Relaxed structures from a DFT study of In on Si's site at the C core of the basal 90° Shockley partial in SiC (P63mc)

They can include metastable forms and reference structures, such as a clean host or a free molecule. Learned potentials proposed many of the starting structures, and made any amorphous part.

The defect in the dipole's cell (C448InSi447, net moment 1 μB), relaxed in r2SCAN:
896
Lattice="19.5304 -20.1947 -1.4829 17.7455 20.1947 1.5496 0 0 12.3107" pbc="T T T"
C 7.014 -2.983 -0.074
Si 5.336 -2.256 -0.095
C 19.105 -17.969 -0.035
Si 20.903 -17.344 -0.034
C 20.985 -15.45 -0.01
C 15.691 -15.425 -0.015
Si 17.464 -14.801 -0.009
Si 22.778 -14.825 -0.003
C 17.501 -12.908 0.012
C 22.816 -12.919 0.022
Si 15.737 -12.277 0.014
Si 21.043 -12.285 0.02
Si 26.388 -12.303 0.044
C 10.429 -10.42 0.025
C 15.737 -10.398 0.032
C 21.053 -10.39 0.039
Si 13.964 -9.781 0.033
Si 19.273 -9.76 0.04
Si 24.618 -9.742 0.048
C 8.647 -7.959 0.008
C 29.973 -7.816 0.05
Si 10.42 -7.365 0.041
C 31.813 -5.312 0.026
Si 6.935 -4.861 -0.027
Si 28.18 -4.571 0.035
C 33.736 -2.809 -0.008
C 28.17 -2.598 0
Si 31.968 -2.147 -0.024
C 26.398 -10.387 0.05
C 13.942 -7.903 0.052
C 19.251 -7.864 0.059
C 24.615 -7.826 0.064
Si 15.698 -7.264 0.058
Si 21.023 -7.23 0.065
Si 26.399 -7.172 0.065
C 10.411 -5.516 0.065
C 15.649 -5.383 0.081
C 20.969 -5.339 0.086
C 26.384 -5.252 0.079
Si 12.141 -4.83 0.082
Si 17.396 -4.731 0.087
Si 22.738 -4.691 0.093
C 12.085 -2.946 0.125
C 17.286 -2.839 0.109
C 22.623 -2.798 0.123
Si 10.313 -2.463 0.142
Si 15.493 -2.224 0.118
Si 20.796 -2.187 0.116
Si 26.226 -2.074 0.131
C 15.298 -0.335 0.126
C 20.582 -0.304 0.135
Si 18.777 0.322 0.123
Si 13.48 0.275 0.173
Si 24.049 0.369 0.193
C 9.757 -0.663 0.3
C 25.843 -0.219 0.299
C 8.35 -0.587 1.088
C 29.623 -0.193 1.301
C 2.934 -0.318 1.414
Si 4.761 0.296 1.371
Si 31.413 0.387 1.423
C 4.941 2.186 1.432
Si 6.781 2.772 1.44
Si 18.246 -17.332 1.506
C 23.659 -15.469 1.532
C 18.33 -15.441 1.526
Si 14.834 -14.777 1.527
Si 20.111 -14.811 1.532
C 14.858 -12.895 1.549
Si 7.767 -7.359 1.541
C 7.779 -5.503 1.526
C 4.436 -2.878 1.453
C 31 -2.756 1.528
Si 7.892 -2.418 1.462
Si 2.713 -2.214 1.454
Si 34.67 -2.183 1.525
Si 29.21 -2.048 1.499
C 34.881 -0.29 1.488
Si 36.685 0.334 1.5
C 31.588 2.275 1.497
Si 33.362 2.882 1.511
Si 28.168 3.02 1.524
C 6.823 4.683 1.494
C 28.18 4.867 1.54
Si 29.95 5.449 1.538
C 12.208 9.79 1.548
Si 10.43 10.449 1.542
Si 15.777 10.412 1.549
C 15.8 12.314 1.529
C 21.099 12.282 1.536
Si 17.584 12.933 1.528
Si 22.871 12.883 1.538
Si 12.243 12.981 1.527
C 17.644 14.826 1.506
C 22.908 14.761 1.516
Si 14.099 15.488 1.502
Si 19.434 15.452 1.503
C 19.554 17.349 1.473
Si 17.811 17.997 1.472
C 20.152 -12.913 1.555
C 25.489 -12.939 1.576
Si 13.093 -12.274 1.551
Si 18.384 -12.283 1.555
Si 23.713 -12.292 1.567
C 13.089 -10.409 1.568
C 18.39 -10.395 1.575
C 23.725 -10.386 1.583
Si 11.314 -9.812 1.567
Si 16.614 -9.767 1.576
Si 21.942 -9.753 1.583
Si 27.291 -9.738 1.593
C 11.302 -7.951 1.579
C 16.589 -7.878 1.596
C 21.928 -7.849 1.601
C 27.296 -7.811 1.6
Si 13.054 -7.301 1.594
Si 18.353 -7.244 1.602
Si 23.707 -7.206 1.606
Si 29.08 -7.164 1.588
C 13.02 -5.427 1.621
C 18.297 -5.357 1.623
C 23.666 -5.308 1.626
C 29.093 -5.23 1.575
Si 9.543 -4.929 1.611
Si 14.763 -4.767 1.627
Si 20.055 -4.714 1.629
Si 30.925 -4.655 1.562
Si 25.446 -4.642 1.629
C 15.94 2.202 1.642
C 21.251 2.229 1.643
C 10.486 2.339 1.603
C 26.432 2.389 1.637
Si 12.302 2.829 1.622
Si 17.703 2.838 1.635
Si 22.988 2.875 1.643
C 12.256 4.723 1.595
C 17.616 4.727 1.608
C 22.922 4.759 1.609
Si 8.626 5.315 1.555
Si 14.031 5.356 1.597
Si 19.38 5.365 1.605
Si 24.664 5.428 1.595
C 8.635 7.241 1.551
C 14 7.259 1.575
C 19.34 7.258 1.582
C 24.643 7.298 1.578
C 29.955 7.318 1.558
Si 12.208 7.879 1.566
Si 17.56 7.881 1.577
Si 22.869 7.891 1.579
Si 28.181 7.917 1.563
C 17.551 9.773 1.556
C 22.855 9.763 1.564
Si 21.088 10.395 1.556
Si 26.397 10.374 1.567
C 9.562 -3.096 1.681
C 14.675 -2.888 1.655
C 19.938 -2.822 1.653
C 25.353 -2.744 1.667
Si 12.9 -2.292 1.673
Si 18.131 -2.203 1.652
Si 23.488 -2.156 1.667
C 12.78 -0.452 1.712
C 17.932 -0.318 1.664
C 23.222 -0.278 1.719
Si 16.121 0.308 1.671
Si 21.422 0.338 1.679
Si 26.625 0.544 1.881
In 10.729 0.257 2.015
Si 7.48 0.205 2.791
Si 28.834 0.548 2.805
C 5.617 -0.363 2.882
C 19.105 -17.969 3.043
Si 20.902 -17.345 3.043
C 7.003 -2.996 3.005
Si 5.329 -2.26 2.982
C 32.239 -0.261 2.976
Si 2.073 0.322 2.961
Si 34.037 0.35 3.021
C 7.69 2.105 2.972
C 2.243 2.213 2.983
C 34.207 2.24 3.047
C 29.01 2.394 3.041
Si 4.057 2.828 2.979
Si 30.769 2.943 3.043
Si 5.932 5.338 3.035
C 14.976 14.844 3.045
C 20.288 14.806 3.047
Si 22.069 15.418 3.045
Si 16.778 15.467 3.041
C 16.896 17.365 3.015
C 20.985 -15.451 3.067
C 15.691 -15.425 3.062
Si 17.464 -14.802 3.068
Si 22.777 -14.825 3.074
C 17.501 -12.908 3.09
C 22.815 -12.919 3.1
Si 15.737 -12.277 3.091
Si 21.042 -12.285 3.098
Si 26.387 -12.303 3.124
C 10.429 -10.42 3.103
C 15.737 -10.398 3.111
C 21.053 -10.39 3.117
C 26.398 -10.387 3.128
Si 13.964 -9.781 3.111
Si 19.273 -9.76 3.118
Si 24.618 -9.742 3.126
C 8.646 -7.96 3.087
C 13.942 -7.903 3.13
C 19.251 -7.864 3.137
C 24.615 -7.826 3.141
C 29.974 -7.817 3.128
Si 10.42 -7.366 3.119
Si 15.698 -7.263 3.139
Si 21.023 -7.23 3.143
Si 26.399 -7.172 3.143
C 10.409 -5.519 3.148
C 31.813 -5.312 3.104
Si 6.93 -4.869 3.052
Si 28.18 -4.571 3.112
C 33.737 -2.809 3.07
C 28.17 -2.598 3.077
Si 31.968 -2.147 3.053
Si 9.539 2.761 3.127
C 9.516 4.68 3.128
C 14.937 4.715 3.142
C 20.277 4.737 3.149
C 25.547 4.83 3.135
C 30.814 4.816 3.071
Si 11.323 5.32 3.127
Si 16.711 5.355 3.142
Si 22.031 5.38 3.144
Si 27.302 5.464 3.09
C 11.312 7.24 3.107
C 16.673 7.255 3.119
C 21.996 7.265 3.121
C 27.295 7.324 3.1
Si 9.53 7.88 3.094
Si 14.888 7.882 3.113
Si 20.22 7.882 3.118
Si 25.52 7.908 3.113
C 9.537 9.801 3.082
C 14.884 9.78 3.093
C 20.207 9.766 3.098
C 25.51 9.768 3.107
Si 13.106 10.425 3.085
Si 18.438 10.404 3.092
Si 23.737 10.381 3.1
C 13.127 12.336 3.069
C 18.457 12.3 3.07
C 23.738 12.254 3.082
Si 14.92 12.949 3.065
Si 20.233 12.917 3.07
C 15.648 -5.383 3.165
C 20.969 -5.339 3.164
C 26.384 -5.252 3.157
Si 12.133 -4.819 3.165
Si 17.395 -4.73 3.167
Si 22.738 -4.692 3.171
C 12.07 -2.928 3.209
C 17.284 -2.838 3.191
C 22.623 -2.798 3.201
Si 15.49 -2.225 3.197
Si 20.796 -2.187 3.195
Si 26.226 -2.074 3.208
C 15.288 -0.336 3.23
C 20.581 -0.304 3.214
Si 18.776 0.322 3.203
C 13.235 2.171 3.177
C 18.607 2.215 3.179
C 23.868 2.259 3.189
Si 15.015 2.82 3.172
Si 20.358 2.851 3.177
Si 25.571 2.969 3.174
Si 10.291 -2.425 3.283
Si 13.463 0.271 3.257
Si 24.049 0.369 3.271
C 25.843 -0.219 3.377
C 9.773 -0.668 3.733
C 8.254 -0.603 4.235
C 29.623 -0.193 4.379
C 4.432 -2.88 4.532
Si 2.71 -2.215 4.532
C 2.929 -0.319 4.492
Si 4.753 0.291 4.453
Si 31.413 0.387 4.501
C 4.938 2.183 4.511
Si 6.778 2.769 4.523
C 19.554 17.349 4.549
Si 17.811 17.996 4.548
C 18.008 19.892 4.521
Si 18.246 -17.332 4.584
C 23.656 -15.47 4.61
C 18.33 -15.441 4.604
Si 14.834 -14.778 4.605
Si 20.111 -14.812 4.609
C 14.858 -12.896 4.627
C 20.152 -12.913 4.632
Si 13.093 -12.274 4.628
Si 18.384 -12.283 4.633
Si 23.712 -12.292 4.644
C 13.089 -10.409 4.646
Si 11.314 -9.812 4.645
Si 7.761 -7.365 4.62
C 7.767 -5.514 4.607
Si 30.925 -4.655 4.64
C 31 -2.756 4.606
Si 7.858 -2.432 4.554
Si 34.67 -2.183 4.602
Si 29.21 -2.048 4.576
C 34.881 -0.29 4.565
Si 36.684 0.334 4.578
C 31.588 2.275 4.574
Si 33.362 2.882 4.588
Si 28.168 3.02 4.601
C 6.82 4.681 4.573
C 28.18 4.867 4.617
Si 8.621 5.314 4.644
Si 29.95 5.449 4.615
C 8.633 7.24 4.636
C 29.955 7.318 4.636
Si 12.205 7.875 4.645
Si 28.181 7.917 4.64
C 12.208 9.787 4.627
C 17.551 9.772 4.634
C 22.855 9.762 4.64
Si 10.431 10.448 4.62
Si 15.777 10.412 4.628
Si 21.088 10.394 4.634
Si 26.397 10.373 4.645
C 15.8 12.314 4.607
C 21.097 12.28 4.613
Si 17.584 12.933 4.605
Si 22.868 12.88 4.616
Si 12.243 12.981 4.605
C 17.644 14.826 4.584
C 22.904 14.756 4.593
Si 14.1 15.488 4.58
Si 19.434 15.451 4.58
C 25.487 -12.94 4.654
C 18.389 -10.395 4.652
C 23.725 -10.386 4.66
Si 16.615 -9.767 4.654
Si 21.942 -9.753 4.66
Si 27.292 -9.74 4.671
C 11.303 -7.952 4.657
C 16.59 -7.878 4.675
C 21.929 -7.849 4.679
C 27.297 -7.812 4.678
Si 13.053 -7.3 4.671
Si 18.353 -7.244 4.68
Si 23.707 -7.207 4.684
Si 29.08 -7.164 4.666
C 13.017 -5.425 4.697
C 18.297 -5.356 4.702
C 23.666 -5.308 4.704
C 29.093 -5.23 4.653
Si 9.531 -4.947 4.695
Si 14.751 -4.754 4.704
Si 20.055 -4.714 4.708
Si 25.446 -4.643 4.707
C 14.649 -2.86 4.733
C 19.937 -2.821 4.731
C 25.353 -2.744 4.744
Si 18.13 -2.202 4.731
Si 23.488 -2.156 4.745
C 17.931 -0.316 4.746
C 10.507 2.095 4.718
C 15.937 2.203 4.719
C 21.251 2.229 4.721
C 26.432 2.389 4.714
Si 12.301 2.772 4.712
Si 17.701 2.838 4.712
Si 22.988 2.876 4.721
C 12.236 4.679 4.673
C 17.616 4.727 4.686
C 22.922 4.759 4.687
Si 14.021 5.336 4.675
Si 19.38 5.365 4.683
Si 24.664 5.428 4.673
C 13.993 7.246 4.652
C 19.34 7.257 4.66
C 24.643 7.298 4.655
Si 17.559 7.881 4.654
Si 22.869 7.89 4.656
C 9.525 -3.134 4.776
Si 12.862 -2.259 4.753
C 12.573 -0.374 4.82
C 23.222 -0.278 4.796
Si 16.12 0.31 4.758
Si 21.422 0.338 4.757
Si 10.686 0.183 5.015
Si 26.626 0.544 4.958
Si 7.463 0.192 5.849
Si 28.835 0.548 5.882
C 5.602 -0.366 5.968
Si 2.071 0.321 6.04
C 7.68 2.099 6.05
C 19.104 -17.969 6.121
Si 20.902 -17.345 6.122
C 20.984 -15.451 6.145
C 15.691 -15.425 6.14
Si 17.464 -14.802 6.146
Si 6.925 -4.871 6.135
C 6.988 -3.003 6.098
C 33.737 -2.809 6.147
Si 5.319 -2.262 6.066
Si 31.969 -2.147 6.131
C 32.239 -0.261 6.054
Si 34.038 0.35 6.099
C 2.241 2.213 6.061
C 34.207 2.24 6.125
C 29.01 2.394 6.118
Si 4.055 2.827 6.057
Si 30.769 2.943 6.121
C 30.814 4.816 6.149
Si 5.929 5.336 6.112
C 13.127 12.334 6.146
C 18.456 12.299 6.148
Si 14.92 12.948 6.143
Si 20.232 12.916 6.148
C 14.976 14.844 6.122
C 20.286 14.805 6.125
Si 22.067 15.416 6.124
Si 16.778 15.467 6.119
C 16.895 17.364 6.093
Si 22.776 -14.825 6.152
C 17.501 -12.908 6.168
C 22.815 -12.919 6.177
Si 15.737 -12.277 6.169
Si 21.042 -12.285 6.176
Si 26.389 -12.308 6.199
C 10.429 -10.421 6.18
C 15.737 -10.398 6.188
C 21.053 -10.39 6.195
C 26.399 -10.39 6.206
Si 13.964 -9.781 6.188
Si 19.273 -9.76 6.195
Si 24.619 -9.744 6.203
C 8.647 -7.96 6.165
C 13.942 -7.902 6.207
C 19.251 -7.864 6.215
C 24.616 -7.827 6.219
C 29.974 -7.817 6.205
Si 10.421 -7.369 6.198
Si 15.697 -7.26 6.215
Si 21.023 -7.23 6.22
Si 26.399 -7.172 6.22
C 10.413 -5.524 6.226
C 15.644 -5.376 6.239
C 20.969 -5.338 6.242
C 26.384 -5.252 6.234
C 31.813 -5.312 6.181
Si 12.135 -4.821 6.24
Si 17.392 -4.728 6.244
Si 22.738 -4.691 6.249
Si 28.18 -4.571 6.19
C 28.171 -2.598 6.155
Si 9.541 2.697 6.211
C 9.524 4.635 6.193
C 14.935 4.713 6.221
C 20.277 4.737 6.226
C 25.547 4.83 6.213
Si 11.32 5.302 6.204
Si 16.71 5.355 6.219
Si 22.031 5.38 6.221
Si 27.302 5.464 6.167
C 11.31 7.228 6.184
C 16.672 7.254 6.196
C 21.996 7.265 6.199
C 27.295 7.323 6.177
Si 9.531 7.878 6.172
Si 14.885 7.876 6.189
Si 20.22 7.882 6.195
Si 25.52 7.908 6.19
C 9.538 9.799 6.16
C 14.883 9.776 6.169
C 20.207 9.765 6.176
C 25.51 9.768 6.185
Si 13.106 10.423 6.163
Si 18.438 10.403 6.169
Si 23.735 10.378 6.178
C 23.734 12.249 6.16
C 12.074 -2.932 6.284
C 17.277 -2.835 6.266
C 22.623 -2.798 6.279
Si 10.305 -2.412 6.319
Si 15.48 -2.219 6.274
Si 20.796 -2.187 6.273
Si 26.227 -2.074 6.286
C 15.256 -0.333 6.299
C 20.582 -0.303 6.292
Si 13.426 0.282 6.338
Si 18.776 0.323 6.282
Si 24.05 0.37 6.349
C 13.244 2.174 6.267
C 18.607 2.216 6.256
C 23.869 2.259 6.266
Si 15.019 2.82 6.253
Si 20.358 2.851 6.254
Si 25.572 2.969 6.251
C 25.844 -0.219 6.454
C 9.876 -0.577 6.652
C 8.294 -0.565 7.278
C 29.623 -0.193 7.456
Si 4.749 0.292 7.529
C 4.427 -2.88 7.614
Si 7.88 -2.402 7.612
Si 2.707 -2.215 7.612
C 2.925 -0.319 7.572
C 34.881 -0.29 7.644
Si 31.413 0.387 7.579
C 4.936 2.184 7.589
Si 6.776 2.77 7.596
C 6.819 4.681 7.649
C 19.552 17.348 7.628
Si 17.809 17.996 7.627
C 18.006 19.892 7.599
Si 18.246 -17.332 7.662
C 23.657 -15.469 7.687
C 18.33 -15.441 7.682
Si 14.834 -14.778 7.682
Si 20.111 -14.811 7.687
C 14.859 -12.896 7.704
C 20.152 -12.912 7.71
C 25.487 -12.939 7.73
Si 13.093 -12.275 7.706
Si 18.384 -12.283 7.711
Si 23.712 -12.291 7.721
C 13.09 -10.41 7.723
C 18.389 -10.394 7.73
C 23.725 -10.386 7.738
Si 11.315 -9.814 7.723
Si 16.614 -9.766 7.731
Si 21.942 -9.753 7.738
Si 27.291 -9.739 7.748
C 11.304 -7.955 7.735
Si 7.766 -7.36 7.698
Si 13.054 -7.301 7.748
Si 29.08 -7.164 7.743
C 7.777 -5.506 7.684
C 29.093 -5.23 7.73
Si 30.925 -4.655 7.717
C 31 -2.756 7.683
Si 34.67 -2.183 7.68
Si 29.21 -2.048 7.654
Si 36.685 0.334 7.657
C 31.588 2.275 7.652
Si 33.362 2.882 7.666
Si 28.168 3.019 7.679
C 28.18 4.867 7.695
Si 8.627 5.295 7.713
Si 29.95 5.449 7.693
C 8.636 7.228 7.707
C 13.992 7.244 7.731
C 19.34 7.257 7.737
C 24.643 7.298 7.733
C 29.955 7.317 7.714
Si 12.205 7.871 7.721
Si 17.559 7.88 7.732
Si 22.869 7.89 7.735
Si 28.181 7.917 7.718
C 12.207 9.785 7.703
C 17.551 9.772 7.711
C 22.855 9.761 7.719
Si 10.431 10.448 7.697
Si 15.777 10.41 7.704
Si 21.087 10.393 7.712
Si 26.397 10.373 7.723
C 15.8 12.312 7.684
C 21.096 12.279 7.691
Si 17.584 12.932 7.683
Si 22.867 12.878 7.694
Si 12.243 12.981 7.682
C 17.643 14.825 7.662
C 22.9 14.753 7.673
Si 14.1 15.489 7.658
Si 19.433 15.451 7.659
C 16.589 -7.876 7.751
C 21.929 -7.849 7.756
C 27.297 -7.812 7.755
Si 18.353 -7.243 7.756
Si 23.707 -7.207 7.761
C 13.018 -5.426 7.774
C 18.296 -5.355 7.778
C 23.666 -5.308 7.781
Si 9.54 -4.927 7.762
Si 14.752 -4.753 7.782
Si 20.054 -4.713 7.784
Si 25.446 -4.643 7.784
C 9.55 -3.096 7.831
C 14.65 -2.859 7.812
C 19.936 -2.821 7.808
C 25.353 -2.744 7.822
Si 12.864 -2.26 7.831
Si 18.127 -2.201 7.806
Si 23.489 -2.156 7.822
C 17.923 -0.316 7.819
Si 16.108 0.31 7.829
Si 21.424 0.339 7.833
C 10.51 2.09 7.802
C 15.939 2.203 7.798
C 21.251 2.229 7.798
C 26.432 2.389 7.792
Si 12.305 2.774 7.795
Si 17.702 2.838 7.79
Si 22.989 2.876 7.798
C 12.237 4.678 7.753
C 17.615 4.727 7.763
C 22.922 4.759 7.764
Si 14.021 5.335 7.753
Si 19.38 5.365 7.76
Si 24.665 5.428 7.75
C 12.579 -0.375 7.91
C 23.224 -0.278 7.873
Si 26.626 0.544 8.036
Si 10.709 0.189 8.062
Si 7.484 0.206 8.905
C 5.615 -0.362 9.037
Si 28.834 0.548 8.96
Si 5.327 -2.257 9.137
C 32.239 -0.261 9.131
Si 2.073 0.322 9.12
C 7.683 2.108 9.125
C 2.241 2.213 9.14
Si 4.055 2.828 9.134
C 19.104 -17.969 9.199
Si 20.902 -17.344 9.199
C 20.985 -15.45 9.223
C 15.691 -15.425 9.218
Si 17.464 -14.802 9.224
Si 22.777 -14.824 9.23
C 17.501 -12.908 9.246
Si 15.738 -12.277 9.246
C 8.648 -7.96 9.242
Si 6.931 -4.862 9.206
C 7.003 -2.988 9.16
C 33.737 -2.809 9.225
C 28.171 -2.598 9.233
Si 31.968 -2.147 9.209
Si 34.037 0.35 9.177
C 34.207 2.24 9.203
C 29.01 2.394 9.196
Si 30.769 2.943 9.199
C 30.814 4.815 9.227
Si 5.928 5.339 9.188
Si 27.302 5.464 9.245
Si 9.531 7.879 9.244
C 9.538 9.8 9.235
C 14.883 9.777 9.246
Si 13.106 10.423 9.239
Si 18.438 10.404 9.247
C 13.127 12.335 9.223
C 18.456 12.299 9.226
C 23.737 12.253 9.238
Si 14.92 12.948 9.22
Si 20.232 12.916 9.225
C 14.976 14.844 9.2
C 20.285 14.805 9.203
Si 22.064 15.417 9.202
Si 16.778 15.467 9.197
C 16.896 17.364 9.172
C 22.815 -12.919 9.255
Si 21.042 -12.285 9.253
Si 26.387 -12.302 9.275
C 10.429 -10.421 9.258
C 15.737 -10.398 9.265
C 21.053 -10.39 9.272
C 26.398 -10.387 9.283
Si 13.964 -9.782 9.266
Si 19.273 -9.76 9.273
Si 24.618 -9.742 9.281
C 13.942 -7.903 9.284
C 19.251 -7.864 9.292
C 24.615 -7.826 9.296
C 29.974 -7.817 9.283
Si 10.422 -7.367 9.272
Si 15.697 -7.26 9.292
Si 21.023 -7.23 9.298
Si 26.399 -7.172 9.298
C 10.414 -5.52 9.295
C 15.645 -5.376 9.316
C 20.97 -5.339 9.318
C 26.384 -5.252 9.312
C 31.813 -5.312 9.259
Si 12.138 -4.823 9.317
Si 17.393 -4.728 9.321
Si 22.739 -4.691 9.326
Si 28.18 -4.571 9.268
C 17.279 -2.835 9.344
Si 20.796 -2.187 9.349
C 13.247 2.175 9.346
C 18.608 2.216 9.332
C 23.869 2.259 9.344
Si 9.543 2.702 9.29
Si 15.022 2.821 9.332
Si 20.359 2.851 9.331
Si 25.571 2.969 9.329
C 9.526 4.638 9.269
C 14.937 4.714 9.299
C 20.277 4.737 9.304
C 25.547 4.83 9.29
Si 11.321 5.305 9.283
Si 16.711 5.355 9.296
Si 22.032 5.38 9.299
C 11.31 7.23 9.262
C 16.672 7.254 9.274
C 21.996 7.265 9.277
C 27.295 7.323 9.255
Si 14.886 7.877 9.267
Si 20.22 7.882 9.273
Si 25.52 7.908 9.268
C 20.207 9.766 9.254
C 25.51 9.767 9.263
Si 23.737 10.38 9.255
C 12.082 -2.936 9.362
C 22.623 -2.798 9.356
Si 10.318 -2.413 9.392
Si 15.482 -2.219 9.353
Si 26.227 -2.074 9.364
C 15.261 -0.333 9.377
C 20.583 -0.303 9.366
Si 13.433 0.282 9.421
Si 18.779 0.323 9.354
Si 24.05 0.37 9.426
C 25.844 -0.219 9.532
C 9.89 -0.577 9.698
C 8.302 -0.562 10.331
C 29.623 -0.193 10.534
Si 4.765 0.295 10.604
Si 18.246 -17.332 10.739
C 4.437 -2.877 10.69
Si 7.887 -2.399 10.678
Si 2.713 -2.214 10.689
Si 29.21 -2.048 10.732
C 2.936 -0.318 10.651
C 34.881 -0.29 10.721
Si 36.684 0.334 10.734
Si 31.413 0.387 10.656
C 4.94 2.186 10.666
C 31.588 2.275 10.73
Si 6.778 2.778 10.67
Si 33.362 2.882 10.744
C 6.82 4.687 10.724
C 17.643 14.826 10.74
C 22.905 14.758 10.749
Si 14.1 15.488 10.735
Si 19.433 15.451 10.737
C 19.552 17.349 10.708
Si 17.81 17.996 10.706
C 18.007 19.892 10.679
C 23.659 -15.468 10.765
C 18.33 -15.441 10.76
Si 14.834 -14.777 10.76
Si 20.111 -14.811 10.765
C 14.858 -12.895 10.782
C 20.152 -12.912 10.788
C 25.489 -12.938 10.808
Si 13.093 -12.274 10.784
Si 18.384 -12.283 10.788
Si 23.713 -12.291 10.8
C 13.089 -10.409 10.801
C 18.39 -10.395 10.807
C 23.725 -10.386 10.816
Si 11.314 -9.812 10.8
Si 16.615 -9.767 10.808
Si 21.942 -9.753 10.815
Si 27.291 -9.738 10.826
C 11.303 -7.951 10.812
C 16.59 -7.878 10.827
C 21.928 -7.849 10.834
C 27.296 -7.811 10.833
Si 7.764 -7.361 10.774
Si 13.055 -7.303 10.825
Si 18.353 -7.244 10.834
Si 23.707 -7.206 10.839
Si 29.08 -7.164 10.821
C 7.775 -5.507 10.758
C 13.02 -5.43 10.85
C 29.093 -5.23 10.808
Si 9.538 -4.94 10.831
Si 30.925 -4.655 10.795
C 31 -2.756 10.761
Si 34.67 -2.183 10.758
Si 28.168 3.019 10.757
C 12.239 4.683 10.831
C 17.618 4.728 10.84
C 22.922 4.759 10.842
C 28.18 4.867 10.773
Si 8.623 5.319 10.781
Si 14.023 5.339 10.832
Si 19.381 5.365 10.838
Si 24.664 5.428 10.828
Si 29.95 5.449 10.771
C 8.633 7.243 10.778
C 13.993 7.247 10.809
C 19.34 7.258 10.815
C 24.643 7.298 10.811
C 29.955 7.318 10.792
Si 12.206 7.877 10.797
Si 17.56 7.881 10.809
Si 22.869 7.891 10.812
Si 28.181 7.917 10.796
C 12.208 9.789 10.78
C 17.551 9.773 10.789
C 22.855 9.762 10.797
Si 10.431 10.448 10.774
Si 15.777 10.412 10.781
Si 21.088 10.394 10.789
Si 26.397 10.373 10.8
C 15.8 12.314 10.762
C 21.098 12.281 10.768
Si 17.584 12.933 10.761
Si 22.869 12.882 10.771
Si 12.243 12.981 10.759
C 18.297 -5.357 10.855
C 23.666 -5.308 10.859
Si 14.754 -4.755 10.86
Si 20.056 -4.714 10.862
Si 25.446 -4.642 10.862
C 9.548 -3.117 10.887
C 14.654 -2.862 10.89
C 19.939 -2.822 10.884
C 25.353 -2.744 10.9
Si 12.869 -2.262 10.91
Si 18.132 -2.202 10.882
Si 23.489 -2.156 10.899
C 17.937 -0.316 10.891
Si 16.129 0.31 10.899
Si 21.422 0.338 10.911
C 10.51 2.102 10.879
C 15.943 2.204 10.874
C 21.251 2.229 10.876
C 26.432 2.389 10.87
Si 12.309 2.778 10.874
Si 17.704 2.839 10.867
Si 22.988 2.876 10.876
C 12.584 -0.374 10.989
C 23.222 -0.279 10.951
Si 10.715 0.206 11.116
Si 26.626 0.544 11.114
Si 7.507 0.23 11.974
Si 28.834 0.549 12.038
C 5.633 -0.359 12.121
C 32.239 -0.261 12.209
Si 2.074 0.323 12.195
C 7.693 2.123 12.201
C 2.243 2.214 12.216
Si 4.057 2.829 12.212
C 16.895 17.364 12.249
Si 34.037 0.35 12.255
C 34.207 2.24 12.28
C 29.01 2.394 12.274
Si 30.769 2.943 12.276
C 9.518 4.685 12.326
C 30.814 4.816 12.304
Si 5.931 5.339 12.267
Si 27.302 5.464 12.323
C 11.312 7.243 12.338
C 27.295 7.323 12.333
Si 9.53 7.882 12.322
Si 14.889 7.883 12.343
Si 25.52 7.908 12.346
C 9.537 9.802 12.313
C 14.884 9.781 12.323
C 20.207 9.766 12.332
C 25.51 9.768 12.34
Si 13.106 10.425 12.317
Si 18.438 10.404 12.325
Si 23.736 10.38 12.333
C 13.127 12.336 12.301
C 18.457 12.3 12.303
C 23.737 12.253 12.315
Si 14.92 12.949 12.298
Si 20.233 12.917 12.303
C 14.976 14.844 12.278
C 20.288 14.807 12.281
Si 22.069 15.419 12.279
Si 16.778 15.467 12.275
C 13.249 2.176 12.423
C 18.607 2.215 12.411
C 23.868 2.259 12.422
Si 9.545 2.77 12.354
Si 15.023 2.823 12.409
Si 20.359 2.851 12.41
Si 25.571 2.969 12.407
C 14.94 4.718 12.376
C 20.277 4.737 12.382
C 25.547 4.83 12.368
Si 11.323 5.325 12.357
Si 16.713 5.357 12.373
Si 22.031 5.38 12.377
C 16.674 7.256 12.351
C 21.996 7.265 12.354
Si 20.22 7.882 12.351
C 18.008 19.893 13.755
